Calculated properties

crystal & symmetry & case & method & remark & result \\
\hline
rhombohedral BiSbSeTe$_2$ & R$\bar{3}$m, No. 166 & 2D sheet, 1-layer-thick film & MS0 & doubtful & VBM depth below vacuum 5.2 eV \\
ordered In$_{0.75}$Ga$_{0.25}$Se$_{0.75}$S$_{0.25}$ & - & 2D sheet & WC & doubtful & conduction band minimum below the vacuum level 4.4 eV \\
hexagonal Rh$_3$Pt & P6$_3$/mmc, No. 194 & neutral rhodium antisite on the platinum site, periodic cell with 24 atoms & DFT (r2SCAN) & - & electronic DOS in a window of about ±0.4 eV centered on the Fermi energy 1.760 states/eV per atom \\
tetragonal Ba$_2$AuIn$_4$Ge$_3$ & P$\bar{4}$m2, No. 115 & - & hybrid DFT (HSE06) & - & formation energy from the elements -0.4 eV per atom \\